Calculated properties

SrSnI₄ (space group No. 12) by r²SCAN+rVV10 -> m*e (∥ layers) 0.36 mₑ, electron effective mass mn* (density of states) 0.59 mₑ, electron effective density of states (Nc) at room temperature 1.1e+19 cm^-3, gap to the next-higher conduction band 0.71 eV, effective mass of a hole (m*h) 1.0 mₑ, in-plane effective mass of holes 0.93 mₑ
Ag₃Zn₃Al (space group No. 176) by r²SCAN -> Ag 4d PDOS at EF (states/eV/Ag atom) 0.052, Zn 3d PDOS at EF (states/eV/Zn atom) 0.006, Al 3p PDOS at EF (states/eV/Al atom) 0.53
C₂₀H₂₀AgF₆N₄P (space group No. 82) by r²SCAN + spin-orbit coupling -> Eg (r2SCAN+SOC) 2.81 eV
RhPt3 (space group P4/mmm) by r²SCAN -> μ_0M_s 0.39 T, degree of spin polarisation at the Fermi energy 15 %
Ca₈Mg₂Zn (space group No. 12) by r²SCAN -> Drude plasma energy ħΩ_p 3.02 eV, rms band velocity at the Fermi level 3.32 ×10⁵ m/s, ρλ 19.9 ×10⁻¹⁶ Ω m², ωp,min 2.94 eV, highest plasma frequency ωp in any direction 3.18 eV, resistivity scaling figure of merit ρλ for the best axis 18.6 ×10⁻¹⁶ Ω m²
Mn₂CrAl (space group No. 225) by r²SCAN + spin-orbit coupling -> μ_orb of Mn (spins ∥ a) 0.004 μB, μ_orb of Cr (spins ∥ a) -0.017 μB
Cs₃TlIn₂Br₆ (space group No. 12) by r²SCAN+rVV10 -> electron effective mass mn* (density of states) 0.49 mₑ, electron effective density of states (Nc) at room temperature 8.5e+18 cm^-3, gap to the next-higher conduction band 1.34 eV, effective mass of a hole (m*h) 3.6 mₑ, effective hole mass for density of states calculations 5.2 mₑ, effective valence band density of states (300 K) 3e+20 cm^-3
Cs₂ZnPdF₆ (space group No. 225) by r²SCAN -> heat of formation -2.44 eV/atom
Y₄In₂O (space group No. 139) by r²SCAN -> absorptive part of the interband relative permittivity at 3 eV 6.9, absorptive part of the interband relative permittivity at 5 eV 6.9
SrCuSn₂Se₄ (space group No. 63) by r²SCAN+rVV10 -> density of states at the Fermi level with spin-orbit coupling 0.29 per eV per atom
K2Sc2SnO6 (space group C2/m) by r²SCAN -> calculated band gap 4.29 eV
La₆GaSn (space group No. 123) by r²SCAN -> slope of ln(magnetic moment) vs. ln(volume) 8.17, bulk modulus (K) 41.9 GPa
Ba₄SrAu₂O₈ (space group No. 139) by r²SCAN -> effective mass of conduction electrons within the a–b plane 0.49 mₑ, effective mass of electrons along the crystallographic c axis 3.2 mₑ
CaNiZn (space group Imma) by r²SCAN -> electronic density of states at the Fermi level N(EF) 0.59 per eV per atom
EuAl₂O(BO₃)₂ (space group No. 155) by r²SCAN -> calculated direct gap Eg^dir 0.63 eV
C₁₂H₁₆MoO₇P (space group No. 2) by r²SCAN + spin-orbit coupling -> spin splitting ΔEVB 0.00 meV, linear spin-splitting coefficient for holes 0.00 eV Å, CB spin splitting 0.00 meV, conduction-band spin-splitting coefficient α 0.00 eV Å
Eu₂SnBr₆ (space group No. 166) by r²SCAN+rVV10 -> Drude plasma energy ħΩ_p 0.37 eV, rms band velocity at the Fermi level 1.29 ×10⁵ m/s, ρλ 745 ×10⁻¹⁶ Ω m², ωp,min 0.04 eV, highest plasma frequency ωp in any direction 0.45 eV, resistivity scaling figure of merit ρλ for the best axis 500 ×10⁻¹⁶ Ω m²
TlGaP2S7 (space group C2) by r²SCAN shifted to the HSE06 gap -> direct absorption onset at α = 1 μm⁻¹ 3.11 eV, calculated optical absorption onset relative to Eg 0.23 eV, direct absorption onset at α = 10 μm⁻¹ 3.40 eV, direct optical absorption coefficient α at λ = 589 nm 0.00 per μm, limiting efficiency of a 0.5-micrometre-thick solar cell based on the direct absorption spectrum 3.5 %
YHBr₃ (space group No. 13) by r²SCAN+rVV10 shifted to the HSE06 gap -> direct absorption onset at α = 1 μm⁻¹ 5.13 eV, calculated optical absorption onset relative to Eg 0.02 eV, direct absorption onset at α = 10 μm⁻¹ 5.42 eV, direct optical absorption coefficient α at λ = 589 nm 0.00 per μm, limiting efficiency of a 0.5-micrometre-thick solar cell based on the direct absorption spectrum 0.0 %
Ga₂AlVO₆ (space group No. 15) by r²SCAN+U -> Ga 4s orbital occupancy per atom 0.5, barycentre of the filled part of the Ga 4s band referenced to the valence band edge Ev -7.43 eV, Ga 4p orbital occupancy per atom 0.8, barycentre of the filled part of the Ga 4p band referenced to the valence band edge Ev -5.30 eV, Al 3p orbital occupancy per atom 0.6, barycentre of the filled part of the Al 3p band referenced to the valence band edge Ev -5.48 eV
La4PdCu (space group P4/mcc) by r²SCAN -> Cu 3d orbital occupancy per atom 9.7, EF-referenced center of mass of the occupied Cu 3d partial DOS -3.13 eV
Zr₄TaAl₃ (space group No. 140) by r²SCAN -> magnetic moment 0.00 Bohr magnetons per atom
Er₃Ni₆Ga₂ (space group No. 229) by r²SCAN -> modulus of elasticity in shear 61.2 GPa, Young's modulus (Y) 156 GPa, Poisson's ratio 0.28, theoretical density 9.78 g cm⁻³, bulk modulus (K) 116 GPa, universal anisotropy index A^U 0.33
BaVN₂ (space group No. 64) by HSE -> calculated band gap 1.19 eV
CuSbS (space group No. 31) by r²SCAN -> electronic density of states at the Fermi level N(EF) 0.35 per eV per atom
FeCo₃ (space group No. 10) by r²SCAN -> Fe 3d PDOS at EF (states/eV/Fe atom) 0.50, Co 3d PDOS at EF (states/eV/Co atom) 0.71
CsKBaCdBi₂ (space group No. 26) by r²SCAN+rVV10 -> K NQCC (absolute value) 1.38 MHz, position of the highest-frequency peak in the potassium NQR spectrum 0.724 MHz, Ba-site Vzz 3.62 ×10²¹ V/m², η of the EFG at Ba 0.22, Ba NQCC (absolute value) 20.7 MHz, position of the highest-frequency peak in the barium NQR spectrum 10.4 MHz
KBiMgF6 (space group P-31c) by r²SCAN -> K 3p orbital occupancy per atom 6.0, barycentre of the filled part of the K 3p band referenced to the valence band edge Ev -10.25 eV, Bi 6s orbital occupancy per atom 1.9, barycentre of the filled part of the Bi 6s band referenced to the valence band edge Ev -7.05 eV, Bi 6p orbital occupancy per atom 0.9, barycentre of the filled part of the Bi 6p band referenced to the valence band edge Ev -3.81 eV
YRhCu (space group Cmcm) by r²SCAN -> unscreened Drude plasma energy 4.65 eV, smallest eigenvalue of the unscreened plasma frequency tensor 4.06 eV, lowest-energy plasmon 9.24 eV, solar absorptance of an opaque sample 42 %, luminous transmittance T_lum for a 10 nm thin film 24 %, hyperbolic window width 0.00 eV
Zr3FeC (space group Cmcm) by r²SCAN + spin-orbit coupling -> m_orb(Fe) for M ∥ c 0.046 μB, μ_orb of Fe (spins ∥ a) 0.047 μB
IrGe₄ (space group No. 68), 193Ir Mössbauer spectrum by r²SCAN -> Ir Mössbauer isomer shift with respect to iridium metal 0.12 mm/s
NiPtNbO₆ (space group No. 102) by HSE -> calculated single-spin-channel band gap 2.76 eV